First-principles data

Compound	System	Theory	Remark	Surface stress along the 5.18 Å cell edge (tensile positive) [N/m]	Surface stress f_⊥ (perpendicular to the 5.18 Å cell edge, positive for tension) [N/m]	Absolute shear surface stress along the 5.18 Å lattice vector [N/m]
freestanding (100)-oriented tetragonal Hf0.5Zr0.5O2 (P42/nmc) thin film with a thickness of 8 cation layers	indexed with a = 3.6 Å, b = 3.6 Å, c = 5.2 Å, alternating Hf/Zr layers, no adsorbates	r2SCAN+rVV10	not checked against measurements; it may have no barrier to the lower form; only metastable	1.56	8.83	0.10